When HfNiSi (F-43m) is calculated with PBE, the lowest optical phonon frequency at Γ (imaginary shown as negative) is 235.9 1/cm and the double refraction (ne − no) is 0.000.